DFT results

DFT-PBE run on Zn₆STe₅ in Cm, +2% biaxial strain in the (010) plane finished: energy difference ΔE with respect to the unstrained lattice = 5.473 meV per atom, average in-plane stress (σxx + σyy)/2 (tensile > 0) = 1.756 GPa
DFT (LDA) run on rock-salt ScN in Fm-3m, +3% biaxial strain in the (001) plane, other dimensions held finished: energy difference ΔE with respect to the unstrained lattice = 30.60 meV per atom, average in-plane stress (σxx + σyy)/2 (tensile > 0) = 13.89 GPa
PET-OMat-S (machine-learned potential) run on PdNiSi₂ in Pmn2₁, +1.8% shear strain between [001] and [100] finished: energy difference ΔE with respect to the unstrained lattice = 1.173 meV per atom, shear stress σs = 1.501 GPa
SevenNet-l3i5 (machine-learned potential) run on Ba₂HgFeS₄ in P4/mmm, +1% biaxial strain in the (110) plane, other dimensions held finished: energy difference ΔE with respect to the unstrained lattice = 1.736 meV per atom, average in-plane stress (σxx + σyy)/2 (tensile > 0) = 0.914 GPa
PET-OMAD-S (machine-learned potential) run on rock-salt ScS in Fm3̄m, +0.75% biaxial strain in the (110) plane finished: energy difference ΔE with respect to the unstrained lattice = 1.151 meV per atom, average in-plane stress (σxx + σyy)/2 (tensile > 0) = 1.424 GPa
DFT-PBEsol run on ordered InTe₀.₅S₀.₅ in Fmmm, +2% biaxial strain in the (010) plane finished: energy difference ΔE with respect to the unstrained lattice = 3.799 meV per atom, average in-plane stress (σxx + σyy)/2 (tensile > 0) = 1.116 GPa
DFT-r2SCAN run on GeSb₂STe₃, sheet, +3% uniaxial strain in its plane, at right angles to a shortest lattice vector finished: energy difference ΔE with respect to the unstrained lattice = 3.143 meV per atom, uniaxial stress (tension positive) = 1.653 N/m
SevenNet-0 (machine-learned potential) run on Zr2Ti2VN5 in R-3m, -1.6% biaxial strain in the (0001) plane finished: energy difference ΔE with respect to the unstrained lattice = 5.038 meV per atom, average in-plane stress (σxx + σyy)/2 (tensile > 0) = -4.865 GPa
rigid-ion Morse (force field) run on ordered Ge₀.₂₅Si₀.₇₅O₂ in C2/m, -1% biaxial strain in the (010) plane finished: energy difference ΔE with respect to the unstrained lattice = 2.336 meV per atom, average in-plane stress (σxx + σyy)/2 (tensile > 0) = -4.461 GPa
MACE-MPA-0 (machine-learned potential) run on ordered In₀.₂₅Ga₀.₂₅Al₀.₅N in P4̄2m, +4.5% biaxial strain in the (100) plane, other dimensions held finished: energy difference ΔE with respect to the unstrained lattice = 53.91 meV per atom, average in-plane stress (σxx + σyy)/2 (tensile > 0) = 13.98 GPa
rev-vdW-DF2 run on HfSSe in P2/m, +3% biaxial strain in the (100) plane finished: energy difference ΔE with respect to the unstrained lattice = 19.34 meV per atom, average in-plane stress (σxx + σyy)/2 (tensile > 0) = 4.167 GPa
GFN1-xTB (tight binding) run on ordered GaP₀.₅As₀.₅ in Pm, +1.2% biaxial strain in the (010) plane finished: energy difference ΔE with respect to the unstrained lattice = 2.535 meV per atom, average in-plane stress (σxx + σyy)/2 (tensile > 0) = 1.469 GPa
PET-OMat-S (machine-learned potential) run on Mn₂NiS₂Se in P3m1, +1% biaxial strain in the (11-20) plane finished: energy difference ΔE with respect to the unstrained lattice = 1.148 meV per atom, average in-plane stress (σxx + σyy)/2 (tensile > 0) = 1.205 GPa
DFT-PBEsol run on ordered Zr₀.₅Ti₀.₅O₂ in Pmma, -1.5% biaxial strain in the (001) plane finished: energy difference ΔE with respect to the unstrained lattice = 4.996 meV per atom, average in-plane stress (σxx + σyy)/2 (tensile > 0) = -4.017 GPa
GFN1-xTB (tight binding) run on W4SeS7 in Cm, -2.4% biaxial strain in the (100) plane, other dimensions held finished: energy difference ΔE with respect to the unstrained lattice = 15.47 meV per atom, average in-plane stress (σxx + σyy)/2 (tensile > 0) = -6.312 GPa
SevenNet-0 (machine-learned potential) run on ordered Sn₀.₇₅Si₀.₂₅O₂ in Cmmm, +1% uniaxial strain along [001] finished: energy difference ΔE with respect to the unstrained lattice = 1.053 meV per atom, tension-positive uniaxial stress = 2.955 GPa